Calculations on PtCu₃ [Pmmm, No. 47] with PET-OMAD-S (machine-learned potential) yield a bulk modulus of 175 GPa.
With DFT (PBEsol), we obtain for AgBiF4 [P4/mmm] a shear modulus (Hill average) of 24.38 GPa, a Young's modulus (Hill average) of 66.43 GPa, an elastic constant C11 of 138.1 GPa, an elastic constant C12 of 70.04 GPa and an elastic constant C13 of 53.93 GPa.
Calculations on W₂NbSb [P4₂/mmc, No. 131] with hybrid DFT (HSE06) yield a density of states within about 0.2 eV of the Fermi level of 0.426 states/eV per atom.
Calculations on LaBi₂O₄Br [P4/mmm, No. 123] (-0.8% uniaxial strain along [100]) with DFT (PBEsol) yield a volume of 18.0 Å³/atom.
Calculations on τ-MnAl [P4/mmm, No. 123] (-2.4% biaxial strain in the (110) plane) with DFT (r2SCAN) yield a density of states within about 0.2 eV of the Fermi level of 0.491 states/eV per atom, a mean Fermi velocity of 5.382 10⁵ m/s, a spin polarisation near the Fermi level of -44.25 %, a largest spin moment on one atom of 2.779 μB, an energy relative to the unstrained cell of 10.12 meV/atom and a mean in-plane stress, positive in tension of -5.099 GPa. Measurements on unstrained MnAl (τ, P4/mmm) find an ordered moment of 1.94 μB (for Mn).
With MACE-MPA-0 (machine-learned potential), we obtain for LiFeHf₂O₆ [R3, No. 146] a volume of 11.7 Å³/atom.
Calculations on Hg₂MgZn₃S₆ [Cm, No. 8] (+4.5% shear strain between [001] and [010]) with hybrid DFT (HSE06) yield a calculated band gap of 1.79 eV.
With DFT (PBEsol), we obtain for LaPt₄Ag [P6̄m2, No. 187] a volume of 18.6 Å³/atom.
With DFT (PBEsol), we obtain for CdAg₂TiS₄ [I4̄, No. 82] a lowest optical phonon at the zone centre (negative if imaginary) of 31.62 cm⁻¹.
Calculations on Mg5ZnTe6 [P-31m] (-2% uniaxial strain along [0001]) with DFT (PBEsol) yield a lowest optical phonon at the zone centre (negative if imaginary) of 47.66 cm⁻¹.
With HSE06+D3(BJ), we obtain for ordered GaTe₀.₁₂₅Se₀.₈₇₅ [P3m1, No. 156] (+1.5% uniaxial strain along [11-20]) a calculated band gap of 1.37 eV.
With DFT (PBEsol), we obtain for Cd₂ZnSe₃ [Cmc2₁, No. 36] a formation energy of -0.59 eV/atom.
Calculations on BaHfP2O8 [P-3m1] with DFT (PBEsol) yield a volume of 14.9 Å³/atom.
Calculations on GaAsS3Se [P1] with SevenNet-l3i5 (machine-learned potential) yield a shear modulus (Hill average) of 8.71 GPa, a Young's modulus (Hill average) of 21.06 GPa, a Poisson's ratio (Hill average) of 0.210, a longitudinal speed of sound in a polycrystal of 2.664 km/s, a transverse speed of sound in a polycrystal of 1.615 km/s and an elastic Debye temperature of 178.2 K.
With hybrid DFT (HSE06), we obtain for Sc₃CoAl₃Si₂ [P6̄2m, No. 189] a calculated band gap of 0.00 eV.
With hybrid DFT (HSE06), we obtain for Ag₃Cd₂BiO₆ [C2/m, No. 12] (-3% biaxial strain in the (010) plane) a volume of 15.3 Å³/atom.